Calculated properties

formula & space group & theory & result \\
\hline
C12H22Au2Cl6F4P2 & No. 12 & r2SCAN+rVV10 & formation energy per atom -0.4 eV/atom \\
ordered ZnGa0.5Al0.5 & No. 12 & r²SCAN & elastic constant C46 -16.6 GPa \\
Ca4Pd3Zn & No. 25 & r²SCAN & interband ε2 at 0.5 eV 62; interband ε2 at 0.75 eV 34; interband ε2 at 1 eV 26; interband ε2 at 1.25 eV 22; interband ε2 at 1.5 eV 17; interband ε2 at 2 eV 12 \\
cubic perovskite CsHgF3 & - & r²SCAN & bulk modulus B 60 GPa \\
FeCm2SbO7 & No. 74 & HSE06 & maximum magnitude of the sphere-integrated Cm moment 6.36 μB; largest absolute integrated magnetization in any Fe atomic sphere 4.08 μB \\
ZrNbCu2Ge4 & No. 99 & r²SCAN & lightness in the CIE L*a*b* color space 79; CIELAB a* (+ red, − green) 2; colour coordinate b* 3; chroma in the CIE L*a*b* colour space 3 \\
CaLaNi4Ge2 & P-6m2 & r²SCAN & magnitude of the La quadrupole coupling constant 80.2 MHz; highest NQR transition frequency for La 17.2 MHz; EFG tensor eigenvalue Vzz for Ge 10.8 ×10²¹ V/m²; asymmetry parameter of the electric field gradient at Ge 0.00; magnitude of the Ge quadrupole coupling constant 51.4 MHz; highest NQR transition frequency for Ge 8.57 MHz \\
Zr7Zn & P4/mmm & r²SCAN & minimum Zr–Zn interatomic distance 3.10 angstrom; smallest zirconium–zirconium separation d_min 3.10 angstrom \\
Rb2NaGaBi2 & No. 72 & r2SCAN+rVV10 & minimum Ga–Bi interatomic distance 2.84 angstrom; minimum Na–Bi interatomic distance 3.21 angstrom; minimum Rb–Bi interatomic distance 3.63 angstrom \\
FeZrF6 & P-1 & r2SCAN+U & effective electron mass at 22° to the c direction 4.6 mₑ; electron effective mass at 45° from the normal to the bc plane 13 mₑ \\
La2CoC & Immm & r2SCAN+rVV10 & per-atom electron population of the occupied C(2p) states 3.2; C 2p-band center vs. EF (occupied states) -3.33 eV \\
ordered LaMg0.25Zn0.75 & No. 47 & r²SCAN & lightness in the CIE L*a*b* color space 83; CIELAB a* (+ red, − green) -4; colour coordinate b* 1; chroma in the CIE L*a*b* colour space 4 \\
CaPt2Si4 & No. 62 & r²SCAN & Ca 3d contribution to N(EF) in states per eV per Ca atom 0.059; Pt 5d contribution to N(EF) in states per eV per Pt atom 0.050; Si 3p contribution to N(EF) in states per eV per Si atom 0.075 \\
CsSbS6 & P21/c & r2SCAN+rVV10 & smallest sulfur–sulfur separation d_min 2.05 angstrom; minimum Sb–S interatomic distance 2.40 angstrom; minimum Cs–S interatomic distance 3.56 angstrom \\
Pr6Si4S17 & P-1 & r²SCAN & Bader partial charge averaged over Pr sites 2.03 e; Bader partial charge averaged over Si sites 2.71 e; Bader partial charge averaged over S sites -1.35 e \\
gadolinium aluminate & No. 74 & r²SCAN & per-atom electron population of the occupied Gd(5d) states 1.2; DOS-weighted average of E − E_VBM over occupied Gd 5d states -2.65 eV; per-atom electron population of the occupied Gd(4f) states 7.1; DOS-weighted average of E − E_VBM over occupied Gd 4f states -2.52 eV; per-atom electron population of the occupied Al(3p) states 0.6; DOS-weighted average of E − E_VBM over occupied Al 3p states -3.90 eV \\